{"compound": "gas-phase DEA reaction ReOBr + e⁻ → ReO + Br⁻", "method": "r2SCAN-D4//ωB97X-D3(BJ)", "remark": "not checked against measurements; a ground state's spin is unsure; lacks the spin-orbit correction", "0 K thermochemical limit for the reaction [eV]": 0.89}